Crystal	System	Method	Remark	Adsorption energy for molecular (undissociated) adsorption, negative if favorable [eV]
bare W(110)	MoCl5 adsorbed on a full inhibitor layer of CF3C2H4SH (bound by CF3C2H4SH → C3H4SF3* + ½ H2; 6.1 per nm²), 1.48 nm² cell	optB88-vdW//r²SCAN+rVV10	not checked against measurements	-0.46
amorphous SiO2 with 4.1 OH per nm²	tris(tert-butoxy)(hydroxy)silane adsorbed on a full inhibitor layer of (dimethylamino)trimethylsilane (bound by SiMe3(NMe2) + H* → SiC3H9* + C2H7N; 2.8 per nm²), 1.45 nm² cell	ωB97M-V//r²SCAN+rVV10	not checked against measurements; one patch of a glass that a learned potential made; the slab has a lower form	-0.83
clean Ru(0001)	bis(cyclopentadienyl)dimethylhafnium adsorbed on a full inhibitor layer of bis(dimethylamino)dimethylsilane (bound by SiMe2(NMe2)2 → SiC6H17N2* + ½ H2; 1.9 per nm²), less one molecule per cell,, cell footprint 1.57 nm²	optB88-vdW//r²SCAN+rVV10	not checked against measurements	-1.22
TiN(100) (clean surface)	hydridodimethylaluminium adsorbed on a full inhibitor layer of butanethiol (bound by BuSH → C4H9S* + ½ H2; 5.6 per nm²), cell footprint 1.78 nm²	rev-vdW-DF2//r²SCAN+rVV10	not checked against measurements; its electronic state is in doubt; the reference layer relaxed to a lower form	-0.32
amorphous HfO2 with 6.7 F per nm²	bis(cyclopentadienyl)ruthenium adsorbed, 1.19 nm² cell	optB88-vdW//r²SCAN+rVV10	not checked against measurements; one patch of a glass that a learned potential made; the slab has a lower form	-1.14
clean Cu(111)	tricarbonyl(trimethylenemethane)ruthenium adsorbed on a full inhibitor layer of imidazole (bound by imidazole → C3H3N2* + ½ H2; 6.1 per nm²), cell footprint 1.48 nm²	r²SCAN+rVV10	not checked against measurements	-0.45